Simulation summary

Crystal & Case & Theory & Remark & Energy of the conduction valley at L relative to the band edge (undoped host) [eV] \\
\hline
SiGe (F-43m) with Cd on 6.25% of the Ge sites (1.5×10²¹ cm⁻³) & ordered alloy, periodic array of neutral dopants, at the undoped r2SCAN lattice, no spin-orbit coupling & LAK on r2SCAN geometries & not checked against measurements & 0.450 \\